Calculated properties

[PBEsol] scandium orthotantalate (Pc): mean distance from Sc to its 7 nearest neighbours = 2.144 Å